{"compound": "Re₂₄Ti₅", "space_group": "I4̄3m", "system": "neutral vacancy on the titanium sublattice (next to 12 Re and 4 Ti), 29-atom simulation cell, Re-rich chemical potentials", "method": "GGA-PBEsol", "E_f [eV]": 3.11}
{"compound": "cubic SrTiO3", "space_group": "Pm-3m", "system": "neutral Sr vacancy, 35-atom cell, from the pure elements", "method": "GGA-PBEsol", "E_f [eV]": 8.75}
{"compound": "metallic rhodium", "system": "neutral rhodium vacancy, 27-atom supercell, referenced to the pure elements", "method": "r²SCAN", "E_f [eV]": 2.16, "experiment": "Rh (Fm-3m): vacancy formation energy 1.9 eV (from non-linear high-temperature specific heat, modulation calorimetry)"}
{"compound": "Ga₄AlP₄As", "space_group": "Cm", "system": "neutral arsenic antisite on the phosphorus site (site 1 of 4), 30-atom supercell, referenced to the pure elements", "method": "r2SCAN+D3(BJ)", "remark": "doubtful: it includes the strain energy of another functional's geometry", "E_f [eV]": 0.19}
{"compound": "TiSnS₄", "space_group": "P3m1", "system": "neutral native sulfur interstitial, 24-atom supercell, referenced to the pure elements", "method": "MACE-MPA-0+D3(BJ) (machine-learned potential)", "E_f [eV]": 0.64}
{"compound": "Cs₂FCl", "space_group": "R3̄m", "system": "neutral vacancy on the fluorine sublattice, biaxially strained by -1.2% in the (0001) plane (ordered-cell indices), supercell of 28 atoms, chemical potentials of the pure elements", "method": "DFT-LDA", "remark": "doubtful: it includes the strain energy of another functional's geometry", "E_f [eV]": 6.12}
{"compound": "titanium orthosilicate", "space_group": "F4̄3m", "system": "neutral vacancy on the oxygen sublattice, 24-atom supercell, referenced to the pure elements", "method": "SevenNet-l3i5 (machine-learned potential)", "E_f [eV]": 5.76}
{"compound": "W₃MoS₈", "space_group": "P6̄m2", "system": "neutral vacancy on the sulfur sublattice (site 2 of 4), 48-atom supercell, referenced to the pure elements", "method": "PET-OMat-S+D3(BJ) (machine-learned potential)", "E_f [eV]": 3.57}
{"compound": "Si₃GeSn₂", "space_group": "P3m1", "system": "neutral vacancy on the germanium sublattice, 24-atom supercell, referenced to the pure elements", "method": "PET-OMAD-S (machine-learned potential)", "E_f [eV]": 1.29}
{"compound": "Sn₂Si₃C₅", "space_group": "R3m", "system": "neutral vacancy on the silicon sublattice (site 3 of 3), 30-atom supercell, referenced to the pure elements", "method": "GGA-PBEsol", "E_f [eV]": 7.06}
{"compound": "LiCaN", "space_group": "Pnma", "system": "neutral calcium antisite on the lithium site, 24-atom supercell, referenced to the pure elements", "method": "r²SCAN", "E_f [eV]": 2.07}
{"compound": "Ga₅AlN₆", "space_group": "Cm", "system": "neutral vacancy on the nitrogen sublattice (site 2 of 6), 36-atom supercell, referenced to the pure elements", "method": "PBE+D4", "remark": "doubtful: it includes the strain energy of another functional's geometry", "E_f [eV]": 4.18}
{"compound": "barium titanium oxide", "space_group": "Pm", "system": "neutral vacancy on the barium sublattice, 30-atom supercell, referenced to the pure elements", "method": "MACE-MPA-0 (machine-learned potential)", "E_f [eV]": 8.26}
{"compound": "ScRuP", "space_group": "P-62m", "system": "neutral Ru vacancy, 27-atom cell, from the pure elements", "method": "GGA-PBEsol", "remark": "doubtful: it includes the strain energy of another functional's geometry", "E_f [eV]": 1.48}
{"compound": "GaAl₂N₃", "space_group": "P3m1", "system": "neutral gallium antisite on the aluminum site (site 3 of 4), 48-atom supercell, referenced to the pure elements", "method": "DFT-LDA", "remark": "doubtful: it includes the strain energy of another functional's geometry", "E_f [eV]": 1.82}
{"compound": "Re₂C", "space_group": "P6₃/mmc", "system": "neutral interstitial oxygen atom, 24-atom simulation cell, C-rich chemical potentials", "method": "DFT-LDA", "remark": "doubtful: it includes the strain energy of another functional's geometry", "E_f [eV]": 1.71}
{"compound": "SnGe7", "space_group": "I-42m", "system": "neutral Sn-on-Ge antisite (site 2 of 3), 32-atom cell, Sn-rich", "method": "r²SCAN", "remark": "doubtful: it includes the strain energy of another functional's geometry", "E_f [eV]": 0.11}
{"compound": "cobalt antimony sulfide", "space_group": "P2₁3", "system": "neutral sulfur antisite on the antimony site, 24-atom supercell, referenced to the pure elements", "method": "r²SCAN", "E_f [eV]": 0.53}
{"compound": "HfZrO4", "space_group": "Pmmn", "system": "neutral O vacancy (site 3 of 4), 48-atom cell, from the pure elements", "method": "GGA-PBEsol", "remark": "doubtful: it includes the strain energy of another functional's geometry", "E_f [eV]": 6.32}
{"compound": "ScGeSbTe₄", "space_group": "R3m", "system": "neutral vacancy on the tellurium sublattice (next to 3 Sb and 3 Sc), 28-atom supercell, referenced to the pure elements", "method": "DFT-LDA", "remark": "doubtful: it includes the strain energy of another functional's geometry", "E_f [eV]": 2.88}
{"compound": "In₂AsSb", "space_group": "P3m1", "system": "neutral vacancy on the antimony sublattice, biaxially strained by +1% in the (0001) plane, supercell of 36 atoms, pure-element chemical potentials", "method": "revPBE", "remark": "doubtful: it includes the strain energy of another functional's geometry", "E_f [eV]": 1.57}
{"compound": "rock-salt cadmium(II) oxide", "system": "neutral vacancy on the oxygen sublattice, 32-atom simulation cell, O-rich chemical potentials", "method": "GGA-PBE", "E_f [eV]": 2.57}
{"compound": "Hf₂Zr₂CN₃", "space_group": "Imm2", "system": "neutral vacancy on the hafnium sublattice (next to 2 C and 4 N), 32-atom supercell, referenced to the pure elements", "method": "GGA-PBE", "remark": "doubtful: it includes the strain energy of another functional's geometry", "E_f [eV]": 4.41}
{"compound": "HfTi₅N₆", "space_group": "P3̄m1", "system": "neutral vacancy on the titanium sublattice (site 3 of 3), 48-atom supercell, referenced to the pure elements", "method": "GGA-PBEsol", "E_f [eV]": 3.69}